Computed values

Q: What does SevenNet-l3i5 (machine-learned potential) give for HfTiSi2O8 in Imm2 (remark: doubtful: the cell and its end members may not have kept one structure)?
A: The excess enthalpy over a mechanical mixture of Immm TiSi$_3$O$_8$ and Immm Hf$_3$TiO$_8$ is 77.73 meV/atom.